[DFT-LDA] zinc-blende gallium phosphide: effective mass of electrons = 0.30 m_e [expt.: electron mass 0.25 m_e (n-type, cyclotron mass, B along [100], pulsed-field cyclotron resonance)]
[DFT (PBEsol)] TaNb2VO10 (Pm), -1% uniaxial strain along [010]: effective mass of electrons = 1.66 m_e